Relaxed structures from a DFT study of an O vacancy holding one H in amorphous In-Si-Zn oxide (In:Si:Zn = 3:1:2)

They can include metastable forms and reference structures, such as a clean host or a free molecule. Learned potentials proposed many of the starting structures, and made any amorphous part.

A periodic cell (HIn30O84Si10Zn20, charge +1), relaxed in r2SCAN:
145
Lattice="12.2445 0 0 0 12.2445 0 0 0 12.2445" pbc="T T T"
Zn 6.444 1.159 0.017
Zn 5.035 11.046 0.049
O 11.472 0.957 0.323
Zn 0.945 5.147 0.306
O 6.348 6.987 0.538
O 3.606 7.266 0.51
Zn 9.309 12.007 0.63
O 8.827 5.417 0.748
In 8.373 3.42 0.777
Si 2.109 7.86 0.814
H 8.029 10.884 0.834
O 0.921 11.228 0.755
In 7.115 9.056 0.873
O 4.074 4.33 0.991
O 0.166 3.514 1.105
In 2.708 0.243 1.188
O 4.883 0.581 1.209
O 6.607 2.537 1.357
O 1.147 6.708 1.476
O 10.556 7.626 1.519
O 5.416 10.043 1.715
In 4.951 6.128 1.833
O 2.175 9.044 1.925
In 4.657 2.768 2.347
In 8.832 6.704 2.342
O 10.396 11.811 2.35
O 2.63 1.876 2.631
Zn 0.981 2.812 2.766
O 8.007 8.691 2.799
O 8.723 3.321 2.932
Zn 0.82 10.16 2.891
Zn 7.615 1.678 2.993
In 11.881 7.291 3.041
O 3.389 11.511 3.046
In 5.595 11.783 3.108
In 3.846 9.354 3.232
O 5.467 4.605 3.259
In 9.298 10.268 3.265
O 11.427 1.921 3.363
O 0.622 12.025 3.444
O 7.803 12.012 3.373
Si 11.31 0.311 3.517
O 4.801 7.452 3.508
O 5.722 1.584 3.703
O 11.368 9.322 3.711
O 0.324 4.325 3.76
O 10.249 6.011 3.869
In 10.506 3.775 3.987
O 7.55 6.316 3.986
Zn 7.219 4.385 4.052
O 2.836 4.986 4.076
Zn 6.485 8.218 4.395
O 2.163 9.614 4.504
In 2.293 0.441 4.581
O 0.865 6.768 4.611
O 5.468 10.053 4.577
Si 1.38 5.181 4.652
Zn 4.457 5.757 4.66
O 10.658 12.002 4.902
Zn 8.542 12.127 5.321
O 8.914 10.116 5.409
Zn 6.132 2.054 5.524
In 8.934 6.76 5.513
O 7.647 3.306 5.57
O 3.975 0.324 5.812
O 1.711 2.027 5.949
In 11.006 9.958 5.852
O 6.703 0.284 6.037
O 10.565 3.579 6.018
O 4.75 3.24 6.124
Si 1.903 9.83 6.061
O 1.109 4.897 6.26
O 7.176 7.914 6.257
O 10.45 7.876 6.424
In 5.152 11.008 6.428
O 1.544 11.383 6.399
O 4.87 5.899 6.527
O 0.568 9.05 6.527
In 0.246 6.983 6.654
In 0.066 2.941 6.926
O 3.253 9.356 6.906
Zn 7.992 9.501 7.038
O 9.158 0.608 7.068
In 3.466 1.841 7.159
Si 4.844 4.436 7.222
In 8.772 3.675 7.26
O 8.602 5.832 7.361
Zn 6.653 6.524 7.701
O 11.057 10.928 7.816
O 11.762 1.105 7.902
O 6.714 10.704 7.947
Si 10.403 0.199 8
In 7.149 0.542 8.059
O 6.186 4.488 8.144
Zn 2.073 5.191 8.077
O 1.855 7.049 8.146
O 3.568 4.006 8.198
O 11.594 6.269 8.373
In 0.951 11.815 8.418
O 5.175 1.467 8.536
In 9.823 7.315 8.525
Si 3.3 9.501 8.572
O 4.204 10.885 8.646
O 10.157 3.36 8.741
O 0.814 3.783 8.79
O 8.898 9.203 8.774
O 2.454 1.04 8.905
O 7.772 2.287 8.851
O 1.8 9.875 9.117
O 3.962 8.341 9.414
O 9.794 0.132 9.527
O 6.714 7.079 9.649
In 6.023 3.152 9.729
Zn 5.878 10.569 9.686
In 11.29 4.733 9.78
In 0.812 7.624 9.807
Zn 4.118 0.362 9.916
Zn 10.409 10.345 9.899
In 2.146 2.783 10.037
O 11.204 8.56 10.065
Zn 7.68 8.724 10.143
In 9.372 2.117 10.251
O 9.565 6.098 10.27
O 0.345 11.624 10.491
O 5.988 12.239 10.798
O 4.25 2.855 10.936
O 4.965 5.348 10.915
O 7.568 3.833 11.046
In 4.947 7.454 10.969
O 11.171 3.052 11.146
O 2.362 4.616 11.227
In 7.671 5.946 11.235
O 12.195 6.102 11.16
O 5.997 9.398 11.206
Zn 1.868 10.366 11.166
O 3.316 11.569 11.53
Si 3.923 4.343 11.616
O 1.574 8.48 11.637
In 10.523 7.41 11.73
O 1.438 1.879 11.756
O 8.539 8.199 11.793
O 10.587 10.858 11.897
Si 11.961 11.726 11.999
O 8.632 1.451 12.138
Si 12.197 2.373 12.209

A periodic cell (HIn30O84Si10Zn20, charge +1), relaxed in HSE06:
145
Lattice="12.2445 0 0 0 12.2445 0 0 0 12.2445" pbc="T T T"
Zn 6.472 1.133 0.031
Zn 5.059 11.029 0.046
O 11.447 0.992 0.29
Zn 0.959 5.169 0.295
O 6.334 7.011 0.534
O 3.607 7.289 0.526
Zn 9.342 12.01 0.62
O 0.95 11.306 0.713
In 8.363 3.408 0.766
O 8.736 5.406 0.768
Si 2.113 7.884 0.827
H 8.025 10.884 0.85
In 7.124 9.053 0.885
O 4.09 4.337 0.985
O 0.176 3.527 1.082
In 2.758 0.181 1.24
O 4.931 0.521 1.227
O 6.601 2.539 1.362
O 1.15 6.732 1.48
O 10.567 7.546 1.506
O 5.428 10.024 1.736
In 4.956 6.139 1.822
O 2.184 9.07 1.937
In 4.667 2.779 2.345
In 8.838 6.694 2.344
O 10.41 11.79 2.357
O 2.655 1.87 2.576
Zn 0.988 2.796 2.725
O 8.043 8.69 2.789
O 8.742 3.307 2.919
Zn 7.606 1.679 2.984
In 11.863 7.26 3.043
Zn 0.832 10.104 2.999
O 3.411 11.505 3.089
In 5.618 11.774 3.114
In 3.866 9.351 3.241
O 5.462 4.618 3.25
In 9.302 10.27 3.276
O 11.448 1.89 3.36
O 7.81 12.013 3.381
Si 11.33 0.284 3.517
O 4.805 7.453 3.504
O 0.643 11.996 3.457
O 5.715 1.584 3.698
O 11.359 9.284 3.72
O 0.324 4.298 3.756
O 10.239 5.983 3.873
In 10.517 3.744 3.975
Zn 7.228 4.396 4.031
O 7.564 6.327 3.986
O 2.813 4.992 4.09
Zn 6.488 8.208 4.408
O 2.189 9.586 4.53
In 2.292 0.415 4.615
O 0.825 6.747 4.62
O 5.476 10.055 4.594
Si 1.357 5.17 4.655
Zn 4.439 5.763 4.652
O 10.677 11.97 4.896
Zn 8.542 12.118 5.328
O 8.916 10.114 5.409
Zn 6.139 2.078 5.511
In 8.934 6.746 5.515
O 7.651 3.329 5.566
O 3.97 0.307 5.833
In 10.992 9.947 5.865
O 6.703 0.304 6.038
O 1.722 2.005 5.959
O 10.581 3.53 5.997
O 4.744 3.234 6.145
Si 1.907 9.81 6.083
O 1.083 4.89 6.259
O 7.187 7.898 6.265
O 10.436 7.869 6.422
In 5.173 11.021 6.431
O 1.553 11.364 6.409
O 4.845 5.893 6.522
O 0.555 9.044 6.512
In 0.223 6.985 6.662
In 0.078 2.929 6.92
O 3.245 9.332 6.928
Zn 7.996 9.487 7.048
O 9.165 0.606 7.064
In 3.482 1.831 7.16
In 8.807 3.662 7.233
Si 4.816 4.441 7.228
O 8.606 5.809 7.349
Zn 6.654 6.507 7.711
O 11.046 10.929 7.821
O 11.774 1.094 7.877
O 6.731 10.725 7.941
Si 10.409 0.203 7.998
In 7.155 0.556 8.046
Zn 2.037 5.2 8.063
O 3.534 4.013 8.19
O 6.141 4.508 8.163
O 1.808 7.056 8.166
O 11.556 6.25 8.355
In 0.974 11.843 8.416
O 5.187 1.473 8.534
In 9.808 7.297 8.524
Si 3.301 9.51 8.584
O 4.222 10.879 8.634
O 10.156 3.35 8.735
O 7.77 2.3 8.823
O 0.785 3.788 8.782
O 8.901 9.171 8.777
O 2.474 1.062 8.898
O 1.812 9.912 9.12
O 3.941 8.353 9.445
O 9.803 0.164 9.521
In 6.027 3.147 9.713
O 6.718 7.078 9.664
Zn 5.888 10.587 9.682
In 11.262 4.735 9.773
In 0.811 7.622 9.839
Zn 4.122 0.369 9.924
Zn 10.466 10.351 9.891
In 2.173 2.837 9.993
O 11.212 8.547 10.075
In 9.339 2.127 10.241
Zn 7.703 8.705 10.17
O 9.544 6.104 10.279
O 0.334 11.635 10.457
O 5.989 0.004 10.786
O 4.256 2.89 10.915
O 4.978 5.381 10.937
O 7.551 3.822 11.038
In 4.952 7.477 10.98
O 12.185 6.1 11.145
O 11.018 3.137 11.218
O 2.384 4.651 11.22
In 7.647 5.93 11.237
O 6.018 9.41 11.203
Zn 1.864 10.392 11.171
O 1.32 1.95 11.601
Si 3.936 4.367 11.613
O 1.579 8.496 11.649
O 3.333 11.573 11.551
In 10.513 7.406 11.72
O 8.551 8.205 11.823
O 10.622 10.883 11.885
Si 11.979 11.777 11.971
O 8.607 1.444 12.132
Si 12.135 2.426 12.165

A periodic cell (HIn30O84Si10Zn20, charge -1), relaxed in r2SCAN:
145
Lattice="12.2445 0 0 0 12.2445 0 0 0 12.2445" pbc="T T T"
Zn 6.183 0.713 0.133
O 11.599 0.925 0.349
Zn 0.883 5.102 0.282
O 6.357 7.047 0.526
O 3.51 7.258 0.548
Zn 4.589 10.337 0.506
In 8.295 3.368 0.749
O 8.75 5.396 0.744
Zn 9.552 12.149 0.715
O 4.43 1.324 0.75
Si 1.993 7.807 0.838
In 7.237 9.281 0.83
O 1.026 11.229 0.778
O 4.124 4.395 0.914
In 2.672 0.406 1.077
O 0.142 3.479 1.117
H 8.711 10.673 1.196
O 6.219 11.205 1.228
O 6.748 2.196 1.363
O 1.032 6.627 1.448
O 10.457 7.642 1.508
In 4.956 6.164 1.814
O 1.905 8.907 2.03
In 4.695 2.753 2.241
In 8.729 6.709 2.324
O 10.474 11.923 2.49
O 2.567 1.918 2.761
Zn 0.953 2.869 2.834
O 7.882 8.7 2.802
O 8.721 3.361 2.937
Zn 0.743 10.231 2.87
O 3.572 11.61 2.851
Zn 7.691 1.656 3.028
In 11.832 7.336 3.008
In 3.805 9.37 3.058
O 5.477 4.566 3.194
In 9.269 10.304 3.2
In 5.73 11.763 3.244
O 11.47 1.982 3.54
O 4.773 7.423 3.524
O 0.669 12.059 3.506
O 7.91 12.051 3.562
Si 11.374 0.369 3.672
O 5.731 1.566 3.693
O 0.269 4.437 3.719
O 11.309 9.36 3.678
O 10.205 6.072 3.863
In 10.467 3.839 4.015
O 7.511 6.288 4.004
Zn 7.199 4.348 4.056
O 2.804 5.025 4.067
Zn 6.44 8.212 4.374
In 2.41 0.518 4.468
O 2.269 9.83 4.463
Si 1.347 5.258 4.617
Zn 4.465 5.727 4.627
O 0.851 6.847 4.579
O 5.477 10.059 4.558
O 10.77 12.043 5.065
O 8.93 10.11 5.397
Zn 8.553 12.12 5.439
Zn 6.132 1.986 5.546
In 8.911 6.799 5.503
O 7.647 3.262 5.566
O 4.003 0.322 5.773
In 11.007 9.976 5.839
O 1.718 2.043 5.947
O 10.542 3.607 6.049
Si 1.947 9.905 6.021
O 4.765 3.232 6.078
O 6.693 0.258 6.18
O 1.064 4.955 6.219
O 7.163 7.929 6.241
O 10.458 7.889 6.426
O 0.606 9.081 6.397
O 4.917 5.882 6.496
In 5.143 10.985 6.46
O 1.607 11.424 6.465
In 0.237 7.029 6.639
In 0.064 2.931 6.889
O 3.261 9.342 6.881
Zn 7.961 9.531 7.022
In 3.454 1.835 7.143
O 9.131 0.517 7.179
Si 4.866 4.414 7.188
In 8.715 3.672 7.283
O 8.586 5.842 7.347
Zn 6.629 6.531 7.686
O 11.123 10.899 7.841
O 11.756 1.113 7.922
Si 10.438 0.149 8.029
Zn 2.076 5.213 8.009
O 6.636 10.594 8.02
O 3.552 4.031 8.117
O 6.198 4.451 8.129
O 1.844 7.069 8.13
In 7.078 0.455 8.263
O 11.587 6.304 8.373
In 0.978 11.815 8.43
O 5.12 1.511 8.48
In 9.794 7.317 8.521
Si 3.281 9.493 8.547
O 4.125 10.912 8.633
O 0.819 3.808 8.732
O 8.907 9.218 8.743
O 10.128 3.406 8.761
O 2.459 1.047 8.936
O 7.804 2.27 8.853
O 1.773 9.805 9.106
O 3.987 8.364 9.397
O 9.889 0.08 9.581
O 6.701 7.102 9.622
In 6.032 3.088 9.722
In 11.306 4.746 9.757
In 0.789 7.629 9.797
Zn 5.732 10.598 9.807
Zn 10.373 10.32 9.934
Zn 4.153 0.397 9.958
In 2.125 2.809 10.012
O 11.184 8.559 10.063
Zn 7.618 8.761 10.069
In 9.452 2.082 10.223
O 9.521 6.11 10.276
O 6.209 0.158 10.47
O 0.508 11.65 10.519
O 4.19 2.983 10.773
O 4.879 5.456 10.843
O 11.39 2.982 11.018
In 4.919 7.506 11.009
O 7.445 3.863 11.079
Zn 1.972 10.314 11.143
O 2.3 4.642 11.219
In 7.608 5.953 11.226
O 12.148 6.108 11.15
O 5.948 9.395 11.268
O 3.498 11.402 11.526
Si 3.888 4.413 11.553
In 10.474 7.425 11.72
O 8.547 8.353 11.721
O 1.511 8.466 11.655
O 1.548 1.881 11.807
O 10.71 10.856 11.91
Si 12.082 11.703 11.995
O 8.955 1.541 12.145
Si 0.035 2.349 12.205

A periodic cell (HIn30O84Si10Zn20, charge -1), relaxed in HSE06:
145
Lattice="12.2445 0 0 0 12.2445 0 0 0 12.2445" pbc="T T T"
Zn 6.166 0.701 0.122
O 11.605 0.941 0.334
Zn 0.88 5.12 0.282
O 6.334 7.05 0.508
Zn 4.604 10.329 0.523
O 3.499 7.264 0.557
O 4.417 1.336 0.739
In 8.275 3.364 0.737
O 1.07 11.276 0.717
Zn 9.598 12.171 0.712
O 8.685 5.385 0.77
Si 1.989 7.823 0.845
In 7.245 9.288 0.839
O 4.144 4.404 0.898
In 2.687 0.4 1.096
O 0.15 3.484 1.107
H 8.734 10.662 1.213
O 6.247 11.214 1.229
O 6.75 2.184 1.354
O 1.023 6.647 1.45
O 10.463 7.575 1.501
In 4.952 6.173 1.803
O 1.897 8.924 2.028
In 4.71 2.754 2.221
In 8.734 6.7 2.334
O 10.478 11.918 2.503
O 2.566 1.927 2.755
Zn 0.941 2.867 2.826
O 7.901 8.695 2.792
O 8.729 3.347 2.935
O 3.575 11.64 2.88
Zn 7.689 1.645 3.015
In 11.812 7.312 3.013
In 3.827 9.371 3.02
Zn 0.77 10.176 3.007
O 5.471 4.565 3.175
In 9.263 10.313 3.208
In 5.731 11.754 3.237
O 4.78 7.412 3.518
O 0.685 12.044 3.516
O 11.477 1.96 3.555
O 7.907 12.046 3.573
Si 11.388 0.348 3.681
O 5.731 1.559 3.677
O 0.252 4.422 3.736
O 11.291 9.328 3.691
O 10.194 6.051 3.873
In 10.461 3.812 4.024
Zn 7.2 4.353 4.04
O 7.525 6.289 4.006
O 2.775 5.034 4.088
Zn 6.436 8.213 4.379
In 2.428 0.543 4.457
O 2.292 9.791 4.47
Si 1.319 5.257 4.631
Zn 4.446 5.73 4.615
O 0.81 6.835 4.59
O 5.488 10.077 4.575
O 10.786 12.01 5.065
O 8.928 10.105 5.401
Zn 6.137 2.001 5.529
In 8.909 6.788 5.509
Zn 8.539 12.104 5.455
O 7.651 3.28 5.57
O 3.991 0.326 5.786
In 10.992 9.958 5.847
O 1.725 2.037 5.955
O 10.551 3.568 6.049
Si 1.953 9.888 6.024
O 4.762 3.228 6.082
O 6.688 0.281 6.198
O 1.037 4.961 6.231
O 7.174 7.914 6.242
O 10.448 7.877 6.43
O 0.6 9.075 6.376
O 4.912 5.874 6.483
In 5.153 11.011 6.458
O 1.616 11.403 6.466
In 0.225 7.036 6.655
In 0.077 2.921 6.886
O 3.254 9.32 6.888
Zn 7.956 9.515 7.036
In 3.461 1.84 7.143
O 9.134 0.52 7.179
Si 4.854 4.415 7.181
In 8.733 3.66 7.274
O 8.592 5.825 7.341
Zn 6.628 6.514 7.69
O 11.116 10.896 7.837
O 11.761 1.104 7.899
Si 10.442 0.147 8.017
Zn 2.058 5.213 8.011
O 6.643 10.613 8.015
O 3.538 4.037 8.098
O 6.176 4.458 8.128
O 1.812 7.07 8.159
In 7.066 0.469 8.271
O 11.566 6.298 8.371
In 0.991 11.827 8.41
O 5.122 1.53 8.481
In 9.78 7.292 8.523
Si 3.283 9.506 8.543
O 4.132 10.921 8.6
O 0.812 3.794 8.733
O 8.907 9.182 8.75
O 10.112 3.42 8.775
O 2.462 1.063 8.923
O 7.805 2.272 8.861
O 1.783 9.828 9.107
O 3.998 8.399 9.41
O 9.903 0.091 9.569
O 6.707 7.09 9.633
In 6.031 3.103 9.711
In 11.308 4.747 9.753
In 0.784 7.633 9.822
Zn 5.717 10.598 9.804
Zn 4.154 0.403 9.947
Zn 10.414 10.326 9.922
In 2.13 2.815 10.009
O 11.19 8.553 10.079
Zn 7.636 8.736 10.096
In 9.465 2.073 10.211
O 9.511 6.116 10.294
O 6.209 0.159 10.451
O 0.499 11.669 10.478
O 4.19 3.009 10.754
O 4.836 5.489 10.823
O 11.378 3.002 11.021
In 4.923 7.52 11.01
O 7.395 3.882 11.092
O 12.138 6.111 11.142
Zn 1.977 10.336 11.145
O 2.291 4.636 11.225
In 7.598 5.952 11.237
O 5.978 9.394 11.26
Si 3.881 4.429 11.543
O 3.536 11.389 11.514
In 10.469 7.426 11.717
O 1.521 8.473 11.655
O 1.538 1.891 11.78
O 8.557 8.354 11.754
O 10.74 10.88 11.9
Si 12.106 11.735 11.965
O 8.971 1.566 12.134
Si 0.038 2.365 12.191

A periodic cell (HIn30O84Si10Zn20, charge +1), relaxed in r2SCAN:
145
Lattice="12.2445 0 0 0 12.2445 0 0 0 12.2445" pbc="T T T"
Zn 5.051 11.016 0.034
Si 0.223 2.303 0.097
Zn 0.968 5.102 0.293
O 6.265 6.838 0.385
O 11.648 0.956 0.481
O 8.836 5.553 0.535
O 3.577 7.2 0.451
In 8.347 3.539 0.808
Si 2.096 7.809 0.801
O 0.88 11.104 0.844
O 4.045 4.244 0.944
In 6.993 8.789 0.878
Zn 9.706 0.435 1.008
In 2.691 0.246 1.199
O 4.79 0.632 1.244
O 0.231 3.491 1.182
O 6.588 2.562 1.262
O 1.16 6.647 1.471
O 10.561 7.52 1.571
O 5.457 10.004 1.663
In 4.885 6.037 1.755
O 2.172 8.974 1.929
H 9.108 1.698 2.374
In 4.657 2.727 2.396
In 8.908 6.453 2.425
O 10.491 11.776 2.518
Zn 7.602 1.431 2.716
O 8.029 8.568 2.701
O 2.651 1.861 2.79
O 8.835 4.158 2.829
Zn 0.802 10.205 2.813
Zn 1.013 2.83 2.91
O 3.417 11.455 3.027
In 11.929 7.315 3.069
In 5.602 11.674 3.105
O 5.485 4.577 3.216
In 3.813 9.295 3.228
In 9.341 10.109 3.195
O 7.772 11.687 3.203
O 4.804 7.411 3.399
O 11.448 1.947 3.522
O 0.664 12.042 3.531
O 5.873 1.5 3.618
Si 11.366 0.328 3.68
O 11.4 9.333 3.702
O 0.305 4.392 3.784
O 2.841 4.964 4.004
In 10.489 3.857 4.056
Zn 7.225 4.431 4.069
O 10.34 6.169 4.055
O 7.532 6.384 4.081
Zn 6.491 8.166 4.375
O 2.162 9.634 4.497
In 2.365 0.435 4.585
Si 1.414 5.229 4.635
Zn 4.46 5.759 4.572
O 0.965 6.829 4.613
O 5.434 9.958 4.569
O 10.714 12.024 5.056
Zn 8.578 12.021 5.248
Zn 6.274 2.021 5.431
O 8.959 10.036 5.367
O 7.779 3.282 5.493
In 8.957 6.887 5.554
O 4.026 0.322 5.823
O 6.751 0.202 5.92
In 11.045 9.963 5.872
O 1.774 2.031 5.952
O 4.864 3.185 6.031
O 10.592 3.607 6.085
Si 1.92 9.843 6.054
O 1.176 4.938 6.24
O 7.162 7.98 6.296
O 4.912 5.889 6.416
In 5.134 10.948 6.405
O 1.575 11.39 6.422
O 10.496 7.934 6.51
O 0.606 9.047 6.539
In 0.296 6.978 6.673
In 0.121 2.917 6.859
O 3.271 9.363 6.901
O 9.14 0.467 7.077
Si 4.928 4.419 7.087
Zn 8.009 9.557 7.052
In 3.506 1.86 7.173
In 8.771 3.749 7.266
O 8.635 5.888 7.368
Zn 6.67 6.565 7.65
O 11.118 10.908 7.848
O 11.738 1.116 7.927
O 6.658 10.706 7.937
Si 10.408 0.149 8.013
In 7.137 0.527 7.955
O 6.276 4.5 8.014
O 3.679 3.99 8.088
Zn 2.189 5.186 8.072
O 1.88 7.033 8.203
O 11.622 6.344 8.422
In 0.91 11.758 8.434
O 5.176 1.435 8.504
In 9.848 7.403 8.556
Si 3.281 9.503 8.572
O 7.77 2.291 8.715
O 0.845 3.827 8.651
O 4.15 10.903 8.667
O 10.119 3.431 8.845
O 8.866 9.265 8.811
O 2.4 1.029 8.937
O 1.775 9.845 9.13
O 3.987 8.344 9.371
O 9.791 0.108 9.542
In 5.997 3.172 9.595
O 6.675 7.072 9.606
Zn 5.825 10.577 9.692
In 11.37 4.741 9.757
In 0.743 7.639 9.815
Zn 4.063 0.362 9.932
In 1.742 2.622 10.077
Zn 7.624 8.735 10.148
Zn 10.276 10.365 10.108
In 9.306 2.112 10.168
O 9.546 6.125 10.216
O 11.145 8.591 10.186
O 0.334 11.603 10.59
O 4.849 5.235 10.783
O 5.931 12.24 10.83
O 11.916 2.872 10.926
In 4.885 7.363 10.898
O 4.446 2.682 11.019
O 7.502 3.781 10.972
In 7.623 5.854 11.063
O 2.34 4.355 11.18
O 12.177 6.058 11.186
O 5.955 9.359 11.192
Zn 1.866 10.323 11.194
Si 3.92 4.165 11.562
O 1.554 8.445 11.637
O 3.311 11.502 11.557
In 10.412 7.321 11.789
O 8.552 8.409 11.799
Zn 5.909 1.453 12.101
O 1.736 1.725 12.076
O 9.048 1.805 12.135
O 10.457 11.042 12.058
Si 11.948 11.672 12.094

A periodic cell (HIn30O84Si10Zn20, charge +1), relaxed in HSE06:
145
Lattice="12.2445 0 0 0 12.2445 0 0 0 12.2445" pbc="T T T"
Zn 5.073 11.025 0.028
Si 0.267 2.317 0.096
Zn 0.966 5.121 0.291
O 6.259 6.878 0.378
O 11.687 0.974 0.476
O 8.721 5.534 0.549
O 3.58 7.206 0.459
In 8.35 3.52 0.819
Si 2.104 7.818 0.808
O 0.905 11.124 0.838
O 4.075 4.248 0.938
In 7.01 8.801 0.885
Zn 9.752 0.449 0.99
In 2.707 0.248 1.196
O 4.784 0.651 1.245
O 0.27 3.494 1.186
O 6.6 2.552 1.263
O 1.162 6.667 1.475
O 10.569 7.401 1.552
In 4.903 6.05 1.741
O 5.494 10.029 1.663
O 2.188 8.985 1.93
H 9.117 1.701 2.353
In 4.668 2.726 2.39
In 8.907 6.429 2.428
O 10.491 11.775 2.527
Zn 7.6 1.406 2.697
O 8.061 8.574 2.691
O 2.663 1.858 2.798
O 8.857 4.145 2.834
Zn 0.806 10.203 2.819
Zn 1.019 2.831 2.92
O 3.431 11.456 3.023
In 11.906 7.304 3.075
In 5.602 11.676 3.108
O 5.476 4.586 3.205
In 3.816 9.304 3.235
In 9.34 10.118 3.208
O 7.769 11.685 3.228
O 4.805 7.423 3.386
O 11.45 1.933 3.541
O 0.67 12.038 3.541
O 5.867 1.497 3.612
Si 11.37 0.316 3.688
O 11.39 9.317 3.677
O 0.291 4.382 3.803
O 2.811 4.978 4.032
In 10.49 3.843 4.068
Zn 7.228 4.441 4.059
O 10.326 6.16 4.068
O 7.544 6.39 4.072
Zn 6.492 8.164 4.375
O 2.174 9.641 4.504
In 2.372 0.436 4.577
Zn 4.44 5.768 4.557
O 0.922 6.826 4.626
O 5.428 9.967 4.573
Si 1.385 5.236 4.652
O 10.724 11.995 5.056
Zn 8.565 12.005 5.25
Zn 6.277 2.035 5.418
O 8.964 10.026 5.368
O 7.775 3.301 5.499
In 8.957 6.881 5.556
O 4.006 0.31 5.831
O 6.738 0.213 5.923
In 11.036 9.956 5.877
O 1.773 2.02 5.957
O 4.856 3.175 6.044
O 10.599 3.568 6.088
Si 1.916 9.845 6.057
O 1.142 4.95 6.252
O 7.171 7.964 6.293
O 4.902 5.879 6.403
In 5.132 10.958 6.4
O 1.574 11.385 6.435
O 10.486 7.928 6.518
O 0.595 9.046 6.512
In 0.277 6.988 6.692
In 0.13 2.9 6.859
O 3.259 9.353 6.904
O 9.138 0.435 7.076
Si 4.909 4.418 7.083
Zn 8.008 9.539 7.064
In 3.504 1.855 7.168
In 8.793 3.745 7.254
O 8.635 5.873 7.358
Zn 6.664 6.553 7.651
In 7.137 0.516 7.938
O 11.728 1.109 7.92
O 6.654 10.708 7.923
O 11.12 10.905 7.854
Si 10.405 0.139 8.014
O 6.244 4.507 8.021
O 3.659 3.993 8.074
Zn 2.166 5.188 8.064
O 1.838 7.035 8.227
O 11.594 6.332 8.427
In 0.909 11.767 8.43
O 5.176 1.425 8.491
O 0.834 3.814 8.646
In 9.83 7.378 8.559
Si 3.274 9.504 8.568
O 7.768 2.282 8.671
O 4.153 10.896 8.652
O 8.862 9.232 8.818
O 2.398 1.047 8.934
O 10.085 3.453 8.882
O 1.778 9.864 9.126
O 3.974 8.349 9.376
O 9.782 0.116 9.537
In 5.995 3.143 9.555
O 6.677 7.061 9.62
Zn 5.824 10.582 9.684
In 11.378 4.73 9.755
In 0.726 7.626 9.844
Zn 4.054 0.344 9.921
In 1.762 2.64 10.077
Zn 10.275 10.358 10.122
In 9.259 2.106 10.153
O 9.503 6.145 10.244
O 11.147 8.582 10.201
Zn 7.643 8.698 10.184
O 0.362 11.622 10.584
O 5.933 0.005 10.82
O 4.862 5.272 10.804
O 11.973 2.898 10.933
O 7.473 3.732 10.95
In 4.886 7.393 10.903
O 4.468 2.712 11.003
In 7.573 5.794 11.047
O 2.363 4.364 11.177
O 12.157 6.052 11.178
O 5.965 9.364 11.181
Zn 1.877 10.325 11.188
Si 3.941 4.186 11.558
O 1.565 8.444 11.641
O 3.326 11.497 11.562
In 10.381 7.334 11.779
O 8.595 8.518 11.837
O 10.494 11.072 12.049
Zn 5.872 1.48 12.087
O 1.772 1.731 12.074
O 9.103 1.842 12.124
Si 11.983 11.696 12.084
